DFT results

Q: What does r²SCAN give for Sr2PdRhO6 (C2/m, no. 12)?
A: The elastic stiffness constant C44 is 46.8 GPa, the elastic stiffness constant C55 is 83.2 GPa, the elastic stiffness constant C66 is 34.0 GPa, the elastic stiffness constant C15 is 2.5 GPa, the elastic stiffness constant C25 is -22.0 GPa and the elastic stiffness constant C35 is -11.0 GPa.

Task: estimate the r2SCAN+rVV10 result for FrCmTe4 (P4/nbm).
Answer: Cm-site μ_spin magnitude (incl. SO coupling) 6.74 μ_B

Q: What does r2SCAN+rVV10 give for W3Te4 (R-3, no. 148)?
A: The bulk modulus B0 is 44 GPa.

Q: What does r²SCAN give for the Mössbauer hyperfine parameters of 189Os in Na3OsO5 (P3121, no. 152)?
A: The Os isomer shift relative to a ¹⁸⁹Ir source is -2.24 mm/s.

Q: What does r²SCAN give for CeMgAg (P-62m)?
A: The d(log moment)/d(log volume) is 0.49 and the hydrostatic bulk modulus is 49.5 GPa.

Task: estimate the HSE result for Rb2NaRhBr6 (P-3m1, no. 164).
Answer: theoretical bandgap energy 3.0 eV

Q: What does r²SCAN give for Y3Cu2Al (P4/mmm)?
A: The resistivity × MFP, worst axis is 21.5 ×10⁻¹⁶ Ω m².

Task: estimate the r²SCAN result for Zr2Pd2AgAuIn2 (P-4m2, no. 115).
Answer: interband ε2 at 0.5 eV 26, interband ε2 at 0.75 eV 25, interband ε2 at 1 eV 27, interband ε2 at 1.25 eV 25, interband ε2 at 1.5 eV 22 and interband ε2 at 2 eV 11